DFT results

compound & space group & method & first-step Li extraction capacity [mAh/g] & Li capacity of the first reduction step [mAh/g] \\
\hline
trigonal Li3NbO4 (lithium orthoniobate) & P3121, #152 & r2SCAN & 302 & 60 \\